First-principles data

| Compound | Symmetry | Functional | Bulk modulus B [GPa] |
|---|---|---|---|
| NiMnP2O8 | No. 11 | r2SCAN+U | 83 |